DFT results

When a surface Ti atom (bonded to 8 Si, and to S of the adsorbate; level with the adsorbate-free surface's top heavy atom) beside intact adsorbed COS on clean (001) face of TiSi<sub>2</sub> in the C54 structure (adsorbed at a surface density of 0.64 × 10¹⁴ per cm²) is calculated with r²SCAN+rVV10 (remark: the thin slab distorts; the surface is metastable, as it has a lower form; partly dissociated, with a bond stretched by over 18%), the shortest Ti-Si bond distance is 2.55 Å, the longest Ti–Si bond is 2.94 Å and the bond length between surface Ti and adsorbate S is 2.53 Å.